(110)-oriented cubic Sr-Au-Bi compound Sr2AuBi surface [Fm-3m, No. 225], 5.6 Å thick
functional: DFT-r2SCAN
surface energy σ: 0.53 J m⁻²

tetragonal Ni-Pt-Al compound NiPt5Al2 [I4/mmm, No. 139]
functional: DFT-PBEsol
ν_VRH: 0.310
polycrystalline longitudinal elastic wave velocity v_l: 4.883 km s⁻¹
transverse wave speed c_T in a polycrystalline solid: 2.563 km s⁻¹
Debye temperature from elastic wave velocities: 353.9 K

(010)-oriented monoclinic Co-Au-In compound CoAu5In4 surface [Cm, No. 8], 6.6 Å thick
functional: DFT-r2SCAN
remark: doubtful
surface energy σ: 0.73 J m⁻²

(11-20)-oriented rhombohedral In5N2As2Sb surface [R3m, No. 160], 4.0 Å thick
functional: PET-OMAD-S (machine-learned potential)
surface energy σ: 0.26 J m⁻²